Simulation summary

trigonal ordered Cd0.75Hg0.25S (space group P3m1), point defect Hg_Cd^{0} (site 3 of 3), 32-site supercell, all Δμ = 0 relative to the elemental phases by MACE-MPA-0 (machine-learned potential) -> ΔE_f 1.05 eV
triclinic ordered Bi2S1.5Te1.5 (space group P-1), point defect Bi_i^{0}, 30-site supercell, all Δμ = 0 relative to the elemental phases by SevenNet-0+D3(BJ) (machine-learned potential) -> ΔE_f 0.19 eV
Ti6GaBSb (space group P-6), neutral Ti vacancy (14-fold site), 27-atom cell, from the pure elements by SCAN (remark: doubtful: it includes the strain energy of another functional's geometry) -> ΔE_f 3.72 eV
orthorhombic Te6O11Br2 (space group Cmcm), point defect v_O^{0} (site 1 of 4), 38-site supercell, all Δμ = 0 relative to the elemental phases by SevenNet-0+D3(BJ) (machine-learned potential) -> ΔE_f 2.38 eV
monoclinic ordered ZnSe0.5Te0.5 (space group Pm), point defect v_Zn^{0} (site 1 of 6), 24-site supercell, all Δμ = 0 relative to the elemental phases by SevenNet-l3i5 (machine-learned potential) -> ΔE_f 1.93 eV
hexagonal Zr3O (space group P6322), point defect v_O^{0}, O-rich limit, 24-atom supercell by GGA-PBE -> ΔE_f 5.67 eV
Chevrel-phase LaMo6S8, point defect v_Mo^{0}, 30-site supercell, all Δμ = 0 relative to the elemental phases by GGA-PBE -> ΔE_f 2.52 eV
monoclinic SnSi5Ge6 (space group Cm), point defect Sn_Si^{0} (site 4 of 5), 36-site supercell, all Δμ = 0 relative to the elemental phases by optB88-vdW (remark: doubtful: it includes the strain energy of another functional's geometry) -> ΔE_f 0.28 eV
trigonal Zr6MnTe2 (space group P31m), point defect Mn_Te^{0}, 27-site supercell, all Δμ = 0 relative to the elemental phases by GGA-PBE -> ΔE_f 2.68 eV
trigonal Mg3P2 (space group P-3m1), point defect O_i^{0}, Mg-rich limit, 30-atom supercell by GGA-PBEsol -> ΔE_f -2.54 eV
SnGeSiN4 (space group Pm), neutral Ge vacancy (site 1 of 2), 28-atom cell, from the pure elements by GGA-PBEsol -> ΔE_f 9.12 eV
orthorhombic Ba2BiSbO4Cl2 (space group Amm2), point defect v_Ba^{0} (site 1 of 2), 30-site supercell, all Δμ = 0 relative to the elemental phases by r²SCAN -> ΔE_f 8.70 eV
tetragonal ordered Hg0.5Zn0.5Te (space group P-4m2), point defect Zn_i^{0}, 32-site supercell, all Δμ = 0 relative to the elemental phases by PBE+D3 (remark: doubtful: it includes the strain energy of another functional's geometry) -> ΔE_f 2.63 eV
rhombohedral KPd2O3 (space group R-3m), point defect v_K^{0}, 24-site supercell, all Δμ = 0 relative to the elemental phases by vdW-DF-C09 (remark: doubtful: it includes the strain energy of another functional's geometry) -> ΔE_f 3.37 eV
zinc-blende ZnS (space group F-43m), neutral S vacancy, 32-atom cell, Zn-rich by vdW-DF-cx (remark: doubtful: it includes the strain energy of another functional's geometry) -> ΔE_f 2.32 eV
orthorhombic ordered Sn0.5Ge0.5O2 (space group Pnc2), point defect Ge_Sn^{0}, 24-site supercell, all Δμ = 0 relative to the elemental phases by PBE+D3 (remark: doubtful: it includes the strain energy of another functional's geometry) -> ΔE_f 0.16 eV